Crystal, Symmetry, System, Functional, Remark, Result
ZrCoBi, F-43m, "neutral Bi-on-Co antisite, 24-atom cell", RPBE, -, largest spin moment on one atom 0.000 μB
In4N3Cl3, Cm, "(010) surface, 7.6 Å film", GGA-PBEsol, -, surface energy 0.31 J/m2
(11-20) Al1 Ga4 Sb5 surface, "R3m, rhombohedral", 8.8 Å thick film, GGA-PBE, -, mean distance to the nearest neighbour 2.682 Å; distance between the film's outermost nuclei 7.232 Å; shortest distance between two atoms 2.669 Å
hexagonal-diamond Ge, P63/mmc, "(11-20) surface, 6.0 Å film, hydrogen-capped", GGA-PBE, doubtful: it includes the strain energy of another functional's geometry, surface energy relative to the bulk and H2 molecules 0.227 J/m²
N1 Ru2 Zr4, "Fd-3m, cubic", "W_Zr (6-fold site), 1 in every 16 substituted", r²SCAN, -, lattice constant a 12.33 Å; mean distance from the doped site to its 6 nearest neighbours 2.607 Å; change in volume per atom -0.917 %
(11-20) Pb1 S1 Se1 Sn1 surface, "P3m1, trigonal", 4.1 Å thick film, GGA-PBEsol, -, electron affinity 3.52 eV
C2 Si5 Sn1, "Cm, monoclinic", -, r²SCAN+rVV10, -, density of states within about 0.4 eV of the Fermi level 0.229 states/eV per atom
S1 Se3 Sn3 Te2, -, 2D slab, r²SCAN, doubtful, ionization potential 5.79 eV
(100) Al2 Ga1 P3 surface, "Imm2, orthorhombic", 7.7 Å thick film, GGA-PBEsol, -, ionization potential 5.64 eV
Sb2 Se1 Te2, "R3m, rhombohedral", "2D slab, layer count 1", PBE+D4, doubtful, electron affinity 4.55 eV
CsCl-type LaHg, Pm-3m, "(110) surface, 16.6 Å film", GGA-PBE, -, mean distance to the nearest neighbour 3.329 Å; distance between the film's outermost nuclei 13.80 Å; shortest distance between two atoms 3.248 Å
MgZn5O6, P31m, "(10-10) surface, 9.7 Å film", PBE+D3, -, calculated smallest direct gap 1.607 eV
(010) Hf1 O4 W1 surface, "Cmmm, orthorhombic", 3.5 Å thick film, GGA-PBE, -, surface energy 1.08 J/m2
(110) In2 S1 Te1 surface, "Pmn21, orthorhombic", 7.8 Å thick film, HSE06@PBE, -, calculated smallest direct gap 1.280 eV
zinc tin nitride, "P-6m2, hexagonal", -, LDA, -, volume 12.7 Å³/atom
O8 Si2 Ti1 Zr1, "P1, triclinic", -, GGA-PBEsol, doubtful, volume 18.3 Å³/atom
SnSiGe, Cm, -, r²SCAN, doubtful: it includes the strain energy of another functional's geometry, formation energy 0.09 eV/atom
(100) Al3 As1 In2 P4 surface, "Imm2, orthorhombic", 4.0 Å thick film, HSE06@PBE, -, calculated band gap 2.74 eV
(110) Co1 Sc1 Te1 surface, "F-43m, cubic", 6.4 Å thick film, GGA-PBEsol, doubtful: it includes the strain energy of another functional's geometry, surface energy 1.37 J/m2
In2 O8 Ta1 V1, "Amm2, orthorhombic", -, AM05, doubtful: it includes the strain energy of another functional's geometry, formation energy -2.08 eV/atom
(100) matlockite-type PbFBr surface, -, 6.2 Å thick film, rev-vdW-DF2, -, electron affinity 3.37 eV
(001) Ga1 N3 Sc2 surface, "I4/mmm, tetragonal", 6.6 Å thick film, LDA, -, ionization potential 3.82 eV
LiCoF4, P21/c, "(010) surface, 4.8 Å film", r²SCAN, not the ground state, surface energy 0.53 J/m2
Hf1 Nb1 O4, "P-4m2, tetragonal", -, GGA-PBEsol, -, volume 10.6 Å³/atom